Calculated properties

* orthorhombic Ir2RhCo2 [Cmcm]: PBEsol magnetization M 0.42 μ_B/atom
* hexagonal YNiCu [P-6m2]: r²SCAN heat of formation -0.28 eV/atom
* rhombohedral Pb2Si3 [R-3m]: LDA minimum optical phonon frequency ω_min at the Γ point (imaginary modes negative) 30.78 1/cm
* trigonal Cu2Ta3 [P-3m1]: MACE-MPA-0 (machine-learned potential) heat of formation 0.45 eV/atom
* NaScS2 [P-3m1]: PBEsol long-wavelength index of refraction (isotropic average) 2.506, optical birefringence (extraordinary minus ordinary) -0.489
* tetragonal ordered Sr0.25Ca0.75S [P4/mmm], uniaxial strain ∥ [110]: +0.75%: r²SCAN volume 24.4 Å3/atom
* trigonal KAgHfF6 [P312]: PBEsol volume 18.5 Å3/atom
* VTa4HfC6 [P-3m1]: PBEsol B_0 321 GPa
* La3Sb2Se [P-3m1]: SCAN heat of formation -1.70 eV/atom
* Si5GeSn4 [I-4m2]: PBEsol heat of formation 0.14 eV/atom
* tetragonal rutile SnO2, (100) in-plane biaxial strain of -3.6%: LDA minimum optical phonon frequency ω_min at the Γ point (imaginary modes negative) 131.2 1/cm
* hexagonal BaCu2 [P6/mmm]: HSEsol minimum optical phonon frequency ω_min at the Γ point (imaginary modes negative) 100.1 1/cm
* monoclinic Ag2Au2SnPbO4 [C2], (001) in-plane biaxial strain of +0.5%: LDA calculated bandgap energy 0.72 eV
* monoclinic SrYScTe4 [P2/m]: r²SCAN hole effective mass (harmonic mean over directions) 0.360 m_0, alloy formation enthalpy from the P2/m parent compounds SrY2Te4 and SrSc2Te4 3.714 meV per atom
* trigonal CaLaZn3In [P3m1]: HSE06 volume 24.5 Å3/atom
* tetragonal WO3 [P4/ncc]: AM05 calculated bandgap energy 0.88 eV; vs experiment: WO3 (P21/c): band gap = 2.8 eV (n-type)
* Ti3Mo5 [Fmmm]: r²SCAN dimensionless electron–phonon coupling λ_el-ph 0.722, electronic mean free path ℓ at 300 K 4.143 nm
* orthorhombic SnPb3STeSe2 [Pmm2]: PET-OMat-S (machine-learned potential) Γ-point frequency of the computational cell's topmost phonon branch 174.8 1/cm, alloy formation enthalpy from the Pmm2 parent compounds SnPb3STe3 and SnPb3SSe3 9.128 meV per atom
* Fe3GaSi2 [P6/mmm]: r²SCAN heat of formation -0.21 eV/atom
* orthorhombic Na2V2Br5Cl [Amm2]: HISS (remark: not the ground state) calculated bandgap energy 3.84 eV
* Pb2MgSnTe4 [R3m], -2% biaxial strain in the (11-20) plane: PBEsol (remark: doubtful: the gap is so narrow that the bands may be crossed or inverted) calculated bandgap energy 0.14 eV
* Al3BN2P2 [P-4m2]: PET-OMat-S+D3(BJ) (machine-learned potential) B_0 144 GPa
* cubic MgScPtCu [F-43m]: LDA volume 15.6 Å3/atom
* CGe3Si8 [P3m1]: PET-OMAD-S (machine-learned potential) G_VRH 48.25 GPa, Young's modulus (Voigt–Reuss–Hill average) 122.7 GPa, single-crystal elastic constant C11 152.2 GPa, single-crystal elastic constant C12 57.59 GPa, single-crystal elastic constant C13 49.26 GPa, single-crystal elastic constant C33 191.4 GPa
* cubic antiperovskite PdCu3N: SevenNet-l3i5 (machine-learned potential) volume 11.7 Å3/atom
* tetragonal CdSiN2 [I-42d], (001) in-plane biaxial strain of -1.2%: LDA volume 11.3 Å3/atom
* tetragonal LaRu2In2C [P4/mmm]: PBEsol mean density of states in a window of roughly ±0.2 eV centred on E_F 0.549 states/eV per atom, G_VRH 85.00 GPa, Young's modulus (Voigt–Reuss–Hill average) 212.8 GPa, single-crystal elastic constant C11 290.6 GPa, single-crystal elastic constant C12 116.1 GPa, single-crystal elastic constant C13 86.03 GPa
* LaTeF [P63/mmc]: PET-MAD-S 1.6 (machine-learned potential) minimum optical phonon frequency ω_min at the Γ point (imaginary modes negative) 69.76 1/cm, mean κ_lat (T = 300 K) 4.536 W m⁻¹ K⁻¹, κ_L (⊥ c, 300 K) 4.562 W m⁻¹ K⁻¹, lattice thermal conductivity in the c direction at 300 K 4.485 W m⁻¹ K⁻¹, isotopically pure lattice thermal conductivity κ_pure at 300 K, averaged over x, y and z 4.626 W m⁻¹ K⁻¹
* solid hydrogen peroxide (HO), (110) in-plane biaxial strain of +2.4%: LDA (remark: without LO-TO splitting) ω_max(Γ) 2547 1/cm
* monoclinic RbAgTl2BrCl3 [Pm]: EV93 hole effective mass (harmonic mean over directions) 1.996 m_0
* orthorhombic SrLaSi2 [Cmcm]: PET-OMAD-S (machine-learned potential) B_0 49 GPa
* monoclinic Sn5GeSi3C [Cm], (001) in-plane biaxial strain of -4.5%: PET-OMat-S (machine-learned potential) (remark: without LO-TO splitting) ω_max(Γ) 537 1/cm